Task: estimate the PBEsol with a finer k-mesh on r²SCAN+rVV10 geometries result for a shorted capacitor of polar (Pca21) Hf0.5Zr0.5O2 (001) between W(110) electrodes (8 cation planes thick, ordered alloy, bcc W strained to fit the film, abrupt single-domain model, polarization counted from cubic fluorite, with 1/2 O added for each outermost cation at its top interface, polarized away from the top interface) (remark: not checked against measurements; includes any change in the interface's reconstruction).
Answer: excess-oxygen formation energy at the initially stoichiometric interface (uncorrected, chemical potential set by O₂ at 0 K) -3.92 eV per O added

Q: What does PBEsol on r²SCAN+rVV10 geometries give for a ferroelectric Pca2_1 Hf₀.₅Zr₀.₅O₂(111) film sandwiched between Ru(0001) electrodes under short-circuit conditions (t_FE = 6 cation layers, ordered cations, hcp-Ru strained to the FE lattice, abrupt monodomain model, P vs. cubic fluorite, 1/2 extra O per outermost cation at the FE/top electrode interface, P_up state) (remark: not checked against measurements; includes any change in the interface's reconstruction)?
A: The excess-oxygen formation energy at the initially stoichiometric interface (uncorrected, chemical potential set by O₂ at 0 K) is -3.03 eV per O added.

Task: estimate the RPBE on r²SCAN+rVV10 geometries result for a shorted capacitor of polar (Pca21) Hf0.5Zr0.5O2 (001) between Ti-ended TiN(111) electrodes (8 cation planes thick, ordered alloy, rock-salt TiN strained to fit the film, abrupt single-domain model, polarization counted from cubic fluorite, with 1 O added for each outermost cation at its top interface, polarized toward the top interface) (remark: not checked against measurements; the reference film became distorted at an interface; includes any change in the interface's reconstruction).
Answer: excess-oxygen formation energy at the initially stoichiometric interface (uncorrected, chemical potential set by O₂ at 0 K) -4.48 eV per O added

Task: estimate the PBEsol with a finer k-mesh on r²SCAN+rVV10 geometries result for the Al(111)/w-Al₀.₆₇Sc₀.₃₃N(0001)/Al(111) capacitor in short circuit (8 cation planes thick, ordered alloy with zigzag chains of the rarer cation, fcc Al strained to fit the film, abrupt single-domain model, with 1/3 O added for each outermost cation at its top interface, polarized away from the top interface) (remark: not checked against measurements; an electrode reconstructed; an electrode reconstructed in the reference capacitor; includes any change in the interface's reconstruction).
Answer: excess-oxygen formation energy at the initially stoichiometric interface (uncorrected, chemical potential set by O₂ at 0 K) -4.14 eV per O added